| compound | system | method | remark | energy with respect to surface-adsorbed O [eV] |
|---|---|---|---|---|
| interstitial O in the Ru(10-11) subsurface | the most weakly bound atom of an adsorbed layer of 10.6 O atoms/nm² (7 per cell), with the others left on the surface, most stable site 2.15 to 4.3 Å deep | r2SCAN+rVV10 on rescaled rev-vdW-DF2 geometries | the same calculation in rev-vdW-DF2 missed its lab check on pure metals | 2.85 |
| interstitial O in the Pd(111) subsurface | the most weakly bound atom of an adsorbed layer of 15.1 O atoms/nm² (9 per cell), with the others left on the surface, most stable site up to 2.15 Å deep | BEEF-vdW on rescaled rev-vdW-DF2 geometries | the same calculation in rev-vdW-DF2 missed its lab check on pure metals; a host atom moved far off its site; metastable, as a structure with a displaced host atom lies over 1 eV lower; reference state: metastable, as a structure with a displaced host atom lies over 1 eV lower | -1.03 |
| interstitial O in the W(110) subsurface | the most weakly bound atom of an adsorbed layer of 10.5 O atoms/nm² (6 per cell), with the others left on the surface, most stable site up to 2.15 Å deep | BEEF-vdW on rescaled rev-vdW-DF2 geometries | the same calculation in rev-vdW-DF2 missed its lab check on pure metals | 3.79 |